[DFT-r2SCAN] V₂ZrO₅ (No. 63): mean atomic volume = 12.3 Å³ per atom
[r²SCAN+rVV10] Au4MoTe4 (P-1): mean atomic volume = 23.7 Å³ per atom
[r²SCAN+rVV10] Ga₂GeTe₄ (No. 1): mean atomic volume = 31.1 Å³ per atom
[r²SCAN+rVV10] Bi₅Sn₃Tb (No. 156): mean atomic volume = 34.3 Å³ per atom
[r²SCAN+U] FeMnF₅ (No. 2): mean atomic volume = 13.1 Å³ per atom
[DFT-r2SCAN] Sc₃SiS₂ (No. 71): mean atomic volume = 18.7 Å³ per atom
[DFT-r2SCAN] ScSrO (No. 129): mean atomic volume = 28.0 Å³ per atom
[r²SCAN+rVV10] MgCoCuZn2As3 (P21/m): mean atomic volume = 17.1 Å³ per atom